Simulation summary

CO (Pnma, no. 62)
functional: PBE0-1/3
calculated lowest direct bandgap: 9.446 eV

chalcopyrite CdSnAs2
functional: HSE
calculated lowest direct bandgap: 0.235 eV
experiment: band gap 0.26 eV (chalcopyrite, 298 K)